α-quartz silicon(IV) oxide [No. 154], C-for-Si substitution next to an O vacancy, in its lowest form at each charge / DD-r2SCAN (remark: depends on the cell's size; not checked against measurements) / pressure coefficient of ε(-1/-2) − EV 99 meV/GPa / pressure coefficient of the depth of the (-1/-2) charge transition level below the conduction band edge 30 meV/GPa
rhombohedral perovskite lanthanum aluminium oxide, Al vacancy next to an O vacancy, in its lowest form at each charge / DD-r2SCAN (remark: rough, as the host's stress is far from linear; not checked against measurements) / pressure coefficient of ε(-2/-3) − EV 12 meV/GPa / pressure coefficient of the depth of the (-2/-3) charge transition level below the conduction band edge -21 meV/GPa